Nb5Ge2Sb (space group I4/mcm), neutral Sb-on-Nb antisite (11-fold site), 32-atom cell
functional: DFT-r2SCAN
mean radial displacement of the defect's first coordination shell (positive outward): 0.036 Å
maximum displacement of a host atom from its unrelaxed position: 0.253 Å

As₃CdCsMg₃ (space group Pmm2), neutral Mg-on-Cd antisite defect (Mg_Cd), 32-atom supercell, elemental reference states
functional: DFT-PBEsol
formation enthalpy: -0.8 eV